NbWS4 (space group R3m, No. 160), neutral sulfur-on-tungsten antisite defect, 24-atom host supercell; GFN1-xTB (tight binding); DOS near EF (about ±0.4 eV): 0.667 states/eV per atom
W4FeCoB4 (space group C2/m, No. 12); DFT (LDA); DOS near EF (about ±0.4 eV): 0.526 states/eV per atom